DFT results

Task: estimate the r2SCAN+U result for Ba4MnSb3O12 (space group Im-3m) (at 300 K).
Answer: Λ_median of heat-carrying phonons 25 nm, median heat-carrier speed 2.9 km/s and median heat-carrier lifetime 7.5 ps

Task: estimate the DFT (r2SCAN) result for SnO(SO4) (space group C2/c) (at 300 K).
Answer: Λ_median of heat-carrying phonons 14 nm and median heat-carrier lifetime 4.8 ps

Task: estimate the DFT (r2SCAN) result for NaBS2O8 (space group #13) (300 K).
Answer: Λ_median of heat-carrying phonons 3.3 nm and median heat-carrier lifetime 1.6 ps